Simulation summary

Cd2ZnSeTe2 in Cmc21 by PET-MAD-S 1.6+D3(BJ) (machine-learned potential) => formation energy -0.62 eV/atom
monoclinic gadolinium bismuth oxide (GdBiO₄) in P2₁/c, (001) face, slab thickness = 7.7 Å by DFT-PBEsol => surface energy 1.08 J/m2
Bi₄Sb₂SeTe₈, ultrathin sheet by r2SCAN+D3(BJ)-ATM => electron affinity 4.41 eV
cubic Nb-Mo compound Nb₉Mo₇ in Pm3̄m by DFT-HSE06 => density of states within about 0.4 eV of the Fermi level 0.635 states/eV per atom
orthorhombic At in Cmce, ultrathin sheet, 1 layer thick by r2SCAN+D3(BJ) => electron affinity 5.02 eV
tetragonal palladium platinum germanide (PdPtGe) in I4̄m2 by DFT-PBEsol => formation energy -0.45 eV/atom
monoclinic cesium thallium gallium oxide (Cs₃TlGa₂O₆) in C2/m by DFT-r2SCAN => elastic Debye temperature 279.4 K
CsRbTe in F-43m, neutral Cs vacancy, 24-atom cell by DFT-PBEsol => net spin moment of the cell 1 μB, largest spin moment on one atom 0.123 μB
Ta5Ru in Cmmm by DFT-PBEsol => formation energy -0.17 eV/atom
monoclinic niobium chromium sulfide (NbCrS₅) in P2₁/m, ultrathin sheet, 2L by HISS => density of states within about 0.2 eV of the Fermi level 0.109 states/eV per atom, spin polarisation near the Fermi level 88.76 %, largest spin moment on one atom 2.919 μB
orthorhombic cesium lithium manganese oxide (Cs₂LiMnO₄) in Cmc2₁, Re_{Mn}, site fraction 1/4 by DFT-PBEsol => net spin moment of the cell 6 μB, largest spin moment on one atom 1.447 μB
K2SiH6 in P-3m1, (11-20) surface, 7.9 Å film by DFT-r2SCAN => surface energy 0.47 J/m2
(001) orthorhombic Fe-Al compound FeAl surface in Imma, slab thickness = 16.3 Å by DFT-HSE06 (remark: doubtful: it includes the strain energy of another functional's geometry) => surface energy 1.13 J/m2
cubic zinc copper chromium selenide (ZnCuCr₄Se₈) in F4̄3m by PET-OMat-S (machine-learned potential) => volume 20.7 Å³/atom
(010) orthorhombic Ti₃Ir₂NiIn₂Al surface in Amm2, slab thickness = 19.0 Å by BLYP => density of states within about 0.2 eV of the Fermi level 0.690 states/eV per atom
(110) cubic HgF₂ surface, slab thickness = 3.9 Å by HSE06+BSE => binding energy of the lowest direct exciton 2.047 eV, energy of the lowest bright exciton 2.013 eV